First-principles data

low-density a-InGaZnO4 model with ρ = 4.75 g·cm⁻³, O atom (bonded to 2 Ga and 1 Zn; 3.59 Å from the defect) at an O vacancy holding one H (charge +1; as H on metal; the missing O was bonded to 1 In, 1 Ga and 1 Zn; nearest metals Zn at 1.8 Å, Ga at 2.2 Å, In at 2.2 Å, Ga at 3.2 Å and Zn at 3.7 Å) by LAK on r2SCAN geometries (remark: such values missed their lab check; a learned potential made the glass) -> ¹⁷O C_Q 3.89 MHz